First-principles data

CuAgGeS3 (P1) | TPSSh (remark: doubtful: it includes the strain energy of another functional's geometry) | energy of mixing from Cu2GeS3 and Ag2GeS3 in the Cc structure 8.947 meV/atom